DFT results

## TiTa2C2 (space group #15), hydrogen at an interstitial site
r²SCAN results
binding energy (BE) of one additional H atom: 0.52 eV
lattice volume expansion due to a single hydrogen interstitial: -0.2 Å³
change in total magnetic moment of the cell on adding one H atom: 0.00 μ_B

## Sc3GeN2 (space group P63/mmc), interstitial H
r²SCAN results
binding energy (BE) of one additional H atom: -0.35 eV
lattice volume expansion due to a single hydrogen interstitial: 1.5 Å³
change in total magnetic moment of the cell on adding one H atom: 0.00 μ_B